Computed values

Calculations on Cs2CaEuBi2 [P-4m2, #115] with HSE06 yield a computed electronic band gap of 1.49 eV.

Calculations on Fe3Ni3Pd2 [Pmmm] with HSE06 yield a computed electronic band gap of 0.00 eV.

With HSE06, we obtain for Ti3Br7Cl [Cm, #8] a computed minimum vertical gap between the valence and conduction bands of 1.11 eV.

Calculations on Rb2MoO2S2 [C2/c] with r2SCAN+rVV10 shifted to the HSE06 gap yield a refractive index in the long-wavelength limit of 2.05, an ion-clamped dielectric constant of 4.21, a real part of the complex refractive index at 589 nm of 2.17, an optical birefringence (λ → ∞) of 0.302, a birefringence at a wavelength of 589 nm of 0.453 and an Abbe number of 9.7.

With r2SCAN, we obtain for Mg4Pd7Si6 [Im-3m, #229] a B0 of 127 GPa.

Calculations on In2CrF6 [P-1, #2] with HSE06 yield a max abs(m) in Cr atomic spheres of 3.09 Bohr magnetons.

Calculations on C10H12N2O11S2U [P-1, #2] with r2SCAN+rVV10 yield a density-of-states mass of conduction electrons of 37 m0, an effective conduction band density of states (300 K) of 5.8e+21 cm⁻³, an energy separation to the next conduction band of 0.00 eV, a valence band DOS mass of 23 m0, an effective density of states at the valence band edge at 300 K of 2.7e+21 cm⁻³ and an energy spacing of the two uppermost valence bands of 0.00 eV.

With r2SCAN, we obtain for SrMnAl9 [P63/mmc, #194] (remark: With all its spins parallel, the crystal lies 38 meV per spin above this order in r2SCAN, which is far more than in the model. So its spins don't follow the model, and none of these values can be relied on) a mean Mn spin magnetic moment including the spin polarization it induces of 1.54 Bohr magnetons.

With r2SCAN+U, we obtain for Tl2FeP2O6 [C2/m, #12] a Bader partial charge averaged over Tl sites of 0.80 e, a Bader partial charge averaged over Fe sites of 1.60 e, a Bader partial charge averaged over P sites of 3.03 e and a Bader partial charge averaged over O sites of -1.54 e.

With r2SCAN, we obtain for LaIr2Zn4 [P42/mnm, #136] a real part of the dielectric constant at a wavelength of 633 nm of 0.79 and an imaginary part of the dielectric constant at a wavelength of 633 nm of 24.

Calculations on C8H15Cl3HgN2 [Cc, #9] with HSE06 yield a computed minimum vertical gap between the valence and conduction bands of 4.46 eV, a computed electronic band gap Eg with SOC included of 4.47 eV and a computed lowest direct energy gap with spin–orbit effects of 4.47 eV.

With r2SCAN+U, we obtain for CoGaTeO6 [C2/c] a principal component of the electric field gradient at the cobalt site of 20.7 ×10²¹ V/m², a ηQ(Co) of 0.06, a Co NQCC (absolute value) of 210 MHz, a highest pure quadrupole resonance frequency of cobalt of 45.0 MHz, a principal component of the electric field gradient at the gallium site of 2.34 ×10²¹ V/m² and a ηQ(Ga) of 0.13.